{"compound": "Ag1 Cd1 Cu1", "space_group": "Imma", "system": "+2% biaxial strain in the (010) plane", "method": "DFT (PBEsol)", "V/N [A^3/atom]": 17}